Formula & Space group & Case & Functional & Remark & Isotropic hyperfine coupling constant of ¹⁷⁷Hf [MHz] & Axial part (A∥ − A$_{iso}$)/2 of the ¹⁷⁷Hf hyperfine tensor [MHz] \\
\hline
monoclinic HfO$_{2}$ & P2$_{1}$/c & substitutional Zr on the Hf site complexed with a Cu interstitial, charge 0, spin 1/2, about C1 symmetry, nucleus: Hf with 7 O at 2.04 to 2.25 Å, 3.41 Å from the atom with the most spin & PBEsol on HSE06 geometries & hardly checked against measurements for such a metal; this charge is never the stable one; the isotropic part lacks core polarization & 21.6 & -0.69 \\